Cmcm LaRh(010) on Fm-3m Co2FeAl(100) / r2SCAN+rVV10 / work of interfacial separation 2.90 J m-2 / smallest cross-interface atomic separation 2.72 Å / contact potential across the interface -1.34 eV
hexagonal ZnS(10-10) [4H polytype]/SrS2(100) junction / r2SCAN+rVV10 / work of interfacial separation 0.718 J m-2 / smallest cross-interface atomic separation 2.29 Å / potential step due to the interface dipole 0.534 eV